crystal	symmetry	functional	calculated minimum direct band gap with spin-orbit coupling [eV]
SbSeBr	Pnma	r²SCAN+rVV10	1.57
CaNa₂O₆Os	P2₁/c	r2SCAN meta-GGA	1.38
GeI₈Na₆	Fm3̄m	r²SCAN+rVV10	3.18
Cs4AgBi	C2/c	r2SCAN meta-GGA	0.46
INiO₆Rb	P312	r2SCAN meta-GGA	1.72
Sb₃ScSr₃	P2₁/c	r²SCAN+rVV10	1.32
C21H30AgF6Sb	R3	r²SCAN+rVV10	3.81
AcNbO₆Ra₂	C2/m	r2SCAN meta-GGA	3.45
BrHHg₂O₂	Cmmm	r2SCAN meta-GGA	1.60
C₁₁H₈IN₃O₂	P1̄	r²SCAN+rVV10	2.67
HgLiNaO₂	P3m1	r2SCAN meta-GGA	0.54
Cs4TeClF	P21/m	r²SCAN+rVV10	2.38